Simulation summary

Crystal; Symmetry; Case; Method; Remark; Result; experiment
Fe3Mn2Ni4Pt3; Pm; -; PBEsol; -; "avg. distance from Fe to its 12 NNs 2.588 Å; avg. distance from Mn to its 12 NNs 2.594 Å"; -
fcc Ca; -; (110) facet, 9.6 Å film; PBE+D3(BJ); doubtful: it includes the strain energy of another functional's geometry; surface energy σ 0.67 J/m2; -
C-type Lu2O3; -; neutral Lu vacancy defect (site 2 of 2), 40-atom cell; r2SCAN; -; "net spin magnetic moment per cell 3 μ_B; maximum site-projected spin moment 0.197 μ_B"; -
GeSiO4; P21/c; (010) surface, 4.4 Å film; r2SCAN; -; surface energy σ 1.18 J/m2; -
Hf2Se3Te; P-3m1; 2D sheet, 1 layer; LDA; doubtful; mean density of states in a window of roughly ±0.2 eV centred on EF 0.102 states/eV per atom; -
wurtzite ZnO; P63mc; -; PBEsol; -; "lattice parameter a 3.230 Å; lattice constant c 5.215 Å"; a = 3.249, c = 5.206 Å
HfN2Zr; R-3m; -; PBE; -; theoretical energy band gap 0.00 eV; -
Al2MgS2Se2; R-3m; Au replacing Mg, under -2.4% of biaxial strain in the (0001) plane (on the ordered crystal's own axes), 1 in 4; HSE06; -; theoretical gap between the highest occupied and lowest unoccupied levels 0.000 eV; -
PdSSe; P21/c; (010) facet, 8.5 Å film; HSE06; -; CBM depth below vacuum 4.69 eV; -
CdHf; -; (110)-oriented slab, about 9 Å thick ({100} on the underlying cubic axes); PBEsol; -; theoretical energy band gap 0.00 eV; -
NaW7; P-4m2; -; PBE; -; "D_calc 16.48 g/cc; nearest-neighbor distance averaged over all atoms 2.616 Å; lattice parameter a 5.071 Å; lattice constant c 5.133 Å; avg. distance from Na to its 12 NNs 2.935 Å; avg. distance from W to its 12 NNs 2.903 Å"; -
B12Zr; Fm-3m; -; PET-OMAD-S (machine-learned potential); -; E_form -0.23 eV atom⁻¹; -